DFT results

* adsorbate-free β-Si3N4(10-10), etch step COF2(g) → COF (on 1 N) + F (on 1 Si) (COF2 breaking its C-F bond), supercell cross-section 1.32 nm²: r²SCAN+rVV10 outward supercell dipole with surface-bound products minus that of the starting surface -0.25 e Å
* fluorine-passivated Si(100)-2×1 surface with one fluorine atom on each dimer atom, etch step (*Si)2SnF2 → the surface without it + SnF2(g) (SnF2 leaving; once the site has reacted with 1 F2; Sn in place of the reacting Si atom), supercell cross-section 1.18 nm²: r²SCAN+rVV10 post-reaction outward dipole of the simulation cell minus that of the pre-reaction surface (any gas-phase product excluded) 0.26 e Å